SiMe3(OEt) adsorbed on α-cristobalite SiO2(101) with 2.4 OSiMe3 and 2.4 OH per nm², molecular adsorption, coverage 0.61 nm⁻²
functional: r²SCAN+rVV10
remark: distant slab atoms move, so it may depend on the cell's size; one of several forms of this termination
Q_Bader(adsorbate), net: 0.02 e
vacuum level shift upon adsorption: -0.28 eV

Ti(N(CH3)2)2Cl2 adsorbed on Si-terminated C54-TiSi2(111) precovered with 17.6 Si per nm², slab area 1.36 × 10⁻¹⁴ cm² per cell
functional: rev-vdW-DF2
remark: the surface itself rearranges; the layer rearranges into a lower form than its reference; the layer has a lower arrangement that the search missed; the search may have missed a lower arrangement of the layer
adsorbate net charge from Bader charge analysis: -0.07 e
work function change upon adsorption, ΔΦ: 0.07 eV
largest harmonic frequency of the adsorbed species: 3016 cm-1

SiH2(NMe2)2 adsorbed on TiN(111), with a full layer of NH in the places of the next N, molecular adsorption, coverage 1.08 nm⁻²
functional: r²SCAN+rVV10
remark: an idealized termination
Q_Bader(adsorbate), net: 0.01 e
adsorption-induced work function change: -0.04 eV

hexafluoroacetylacetone (enol) adsorbed on Ru(0001), with a full layer of H in fcc hollows, coverage 0.99 per nm², intact
functional: r²SCAN+rVV10
Q_Bader(adsorbate), net: -0.06 e
adsorption-induced work function change: -0.01 eV

SiCl₂N(C(CH₃)(NCH₃))(CH₃) adsorbed on a silicon-terminated CoSi₂(111) slab
functional: rev-vdW-DF2
adsorbate net charge from Bader charge analysis: -0.32 e
adsorption-induced work function change at a coverage of one adsorbate per 1.12 nm²: -0.98 eV
largest harmonic frequency of the adsorbed species: 3079 cm-1

O₂(ads) on Ir(111) with an initial acetylacetonate coverage of 1.9 per nm², 1.61 nm² cell, acac: acetylacetonate
functional: rev-vdW-DF2
remark: an adsorbed state may be short-lived
adsorbate net charge from Bader charge analysis: -0.81 e
work function change upon adsorption, ΔΦ: 0.13 eV
largest harmonic frequency of the adsorbed species: 612 cm-1

N2 adsorbed on fluorinated α-Al2O3(0001), with 15.3 bridging F per nm², coverage 0.73 per nm², intact
functional: r²SCAN+rVV10
Q_Bader(adsorbate), net: 0.00 e
vacuum level shift upon adsorption: 0.00 eV

InMe3 adsorbed on GaN(0001), with OH on three in four of the top Ga atoms and H2O on the rest, molecular adsorption, coverage 0.95 nm⁻²
functional: r²SCAN+rVV10
remark: the slab has an unscreened polarization field; the surface is metastable, as it has a lower form; a bond of the surface opens
Q_Bader(adsorbate), net: -0.03 e
vacuum level shift upon adsorption: 0.54 eV

atomic H adsorbed on Al/Ni-terminated NiAl(110) precovered with 2.4 (Cp) per nm², slab area 1.64 × 10⁻¹⁴ cm² per cell
functional: rev-vdW-DF2
remark: the search may have missed a lower arrangement of the layer
adsorbate net charge from Bader charge analysis: -0.46 e
work function change upon adsorption, ΔΦ: -0.01 eV
largest harmonic frequency of the adsorbed species: 1126 cm-1

TiBr4 adsorbed on bare Ge(100), with buckled dimers (p(2×2)), coverage 0.78 per nm², intact
functional: r²SCAN+rVV10
Q_Bader(adsorbate), net: -0.34 e
vacuum level shift upon adsorption: 0.23 eV

Rh(C2H4)Cp adsorbed on Rh(211)
functional: rev-vdW-DF2
adsorbate net charge from Bader charge analysis: -0.04 e
adsorption-induced work function change at a coverage of one adsorbate per 1.07 nm²: -0.92 eV
largest harmonic frequency of the adsorbed species: 3103 cm-1

SiClN(CH3)2 adsorbed on Si-terminated TiSi(210) (axes b < c < a)
functional: rev-vdW-DF2
adsorbate net charge from Bader charge analysis: -0.38 e
adsorption-induced work function change at a coverage of one adsorbate per 0.97 nm²: -0.21 eV
largest harmonic frequency of the adsorbed species: 3023 cm-1

SiMe3Cl adsorbed on chlorinated rutile TiO2(110), with 2.6 terminal Cl and 2.6 bridging Cl per nm², molecular adsorption, coverage 0.87 nm⁻²
functional: r²SCAN+rVV10
Q_Bader(adsorbate), net: 0.06 e
vacuum level shift upon adsorption: -0.85 eV

benzene adsorbed on β-Si3N4(0001) with 6.0 F and 6.0 NH per nm², coverage 0.67 per nm², intact
functional: r²SCAN+rVV10
Q_Bader(adsorbate), net: 0.04 e
vacuum level shift upon adsorption: -0.09 eV

ZrCp(NMe2)3 adsorbed on bare Ti(0001), coverage 0.84 per nm², intact
functional: r²SCAN+rVV10
remark: the slab's magnetism is unchecked; the slab's magnetism is probably much exaggerated; at best metastable, as a reacted form is lower in r2SCAN+rVV10; some Bader basins are ill defined
Q_Bader(adsorbate), net: -2.18 e

tricarbonyl(2,3-dimethylbutadiene)ruthenium adsorbed on 4H-SiC(0001), with one OH on each top Si atom, coverage 1.02 per nm², intact
functional: r²SCAN+rVV10
remark: an idealized termination
Q_Bader(adsorbate), net: 0.00 e
vacuum level shift upon adsorption: 0.06 eV

AlH(CH3) adsorbed on Al-terminated θ-CuAl2(001) precovered with 15.7 Al per nm², slab area 1.46 × 10⁻¹⁴ cm² per cell
functional: rev-vdW-DF2
adsorbate net charge from Bader charge analysis: -0.16 e
work function change upon adsorption, ΔΦ: 0.00 eV
largest harmonic frequency of the adsorbed species: 3013 cm-1

CH₃CH₂CH₂ on Al/Rh-terminated RhAl(110)
functional: rev-vdW-DF2
adsorbate net charge from Bader charge analysis: -0.19 e
adsorption-induced work function change at a coverage of one adsorbate per 1.01 nm²: -0.40 eV
largest harmonic frequency of the adsorbed species: 3010 cm-1

H₂S/c-TaN(100), clean surface, distorted, molecular adsorption, coverage 0.65 nm⁻²
functional: r²SCAN+rVV10
remark: the thin slab distorts; the surface is metastable, as it has a lower form; at best metastable, as a reacted form is lower in r2SCAN+rVV10
Q_Bader(adsorbate), net: 0.01 e
adsorption-induced work function change: -0.25 eV

cyclo[CH2CH2CH2CH2CH] adsorbed on Sc/Si-terminated ScSi(010) (axes c < a < b)
functional: rev-vdW-DF2
remark: the program warned about an electronic state
adsorbate net charge from Bader charge analysis: -0.70 e
adsorption-induced work function change at a coverage of one adsorbate per 1.16 nm²: -0.19 eV
largest harmonic frequency of the adsorbed species: 2989 cm-1

CH₂C* on the Si-terminated RhSi(011) surface (MnP structure type, axes b < a < c)
functional: rev-vdW-DF2
adsorbate net charge from Bader charge analysis: -1.51 e
adsorption-induced work function change at a coverage of one adsorbate per 1.58 nm²: -0.16 eV
largest harmonic frequency of the adsorbed species: 2997 cm-1

Ir(CH3NC(CH2)NCH3) adsorbed on Si-terminated IrSi(011) (axes b < a < c)
functional: rev-vdW-DF2
adsorbate net charge from Bader charge analysis: -1.78 e
adsorption-induced work function change at a coverage of one adsorbate per 1.57 nm²: -0.57 eV
largest harmonic frequency of the adsorbed species: 3053 cm-1

iPr-dad adsorbed on Co/Si-terminated CoSi(100) precovered with 15.4 Si per nm², 1.56 nm² cell, iPr-dad: 1,4-diisopropyl-1,4-diazabutadiene
functional: rev-vdW-DF2
remark: the surface itself rearranges; an adsorbed state may be short-lived; the layer is metastable
adsorbate net charge from Bader charge analysis: -2.60 e
work function change upon adsorption, ΔΦ: -0.68 eV
largest harmonic frequency of the adsorbed species: 3015 cm-1

Te(iPr)2 adsorbed on bare Cu(111), molecular adsorption, coverage 0.67 nm⁻²
functional: r²SCAN+rVV10
Q_Bader(adsorbate), net: 0.19 e
adsorption-induced work function change: -1.13 eV

IrCp adsorbed on Al/Ir-terminated IrAl(110)
functional: rev-vdW-DF2
adsorbate net charge from Bader charge analysis: -0.78 e
adsorption-induced work function change at a coverage of one adsorbate per 1.02 nm²: -0.88 eV
largest harmonic frequency of the adsorbed species: 3163 cm-1

CCHCCHCO(ads) on Co(0001)
functional: rev-vdW-DF2
adsorbate net charge from Bader charge analysis: -1.45 e
adsorption-induced work function change at a coverage of one adsorbate per 0.85 nm²: -0.25 eV
largest harmonic frequency of the adsorbed species: 2994 cm-1

SiCl on Si-terminated tetragonal MoSi₂(112) with 7.3 preadsorbed Si atoms/nm², slab area 1.24 × 10⁻¹⁴ cm² per cell
functional: rev-vdW-DF2
remark: the surface itself rearranges; the layer rearranges into a lower form than its reference; the search may have missed a lower arrangement of the layer
adsorbate net charge from Bader charge analysis: -0.07 e
work function change upon adsorption, ΔΦ: 0.07 eV
largest harmonic frequency of the adsorbed species: 534 cm-1

adsorbed COOH on a molybdenum (110) surface already covered with 1.7 ethylbenzene molecules per square nanometer, 1.75 nm² cell, PhEt: ethylbenzene
functional: rev-vdW-DF2
remark: the search may have missed a lower arrangement of the layer
adsorbate net charge from Bader charge analysis: -0.98 e
work function change upon adsorption, ΔΦ: 0.09 eV
largest harmonic frequency of the adsorbed species: 3512 cm-1

Ni(tmeda) adsorbed on Si-terminated NiSi2(111), tmeda: tetramethylethylenediamine
functional: rev-vdW-DF2
adsorbate net charge from Bader charge analysis: 0.04 e
adsorption-induced work function change at a coverage of one adsorbate per 1.15 nm²: -1.71 eV
largest harmonic frequency of the adsorbed species: 3039 cm-1

adsorbed ZrCl₄ on a fluorinated wz-ZnO (101̄0) surface carrying 11.9 F atoms per nm², molecular adsorption, coverage 0.75 nm⁻²
functional: r²SCAN+rVV10
remark: the surface is metastable, as it has a lower form; at best metastable, as a reacted form is lower in r2SCAN+rVV10; a bond of the surface opens
Q_Bader(adsorbate), net: 0.11 e
vacuum level shift upon adsorption: -0.31 eV

ZrCl₄ adsorbed on the clean RuAl(110) surface, molecular adsorption, coverage 1.00 nm⁻²
functional: r²SCAN+rVV10
Q_Bader(adsorbate), net: -0.77 e
adsorption-induced work function change: 0.13 eV

NEt3 adsorbed on amorphous Si2N2O with 1.7 NH2, 3.4 OH and 3.4 NH per nm², molecular adsorption, coverage 0.85 nm⁻²
functional: r²SCAN+rVV10
remark: one small patch, and a learned potential made the glass; the surface is metastable, as it has a lower form
Q_Bader(adsorbate), net: 0.08 e
vacuum level shift upon adsorption: -0.49 eV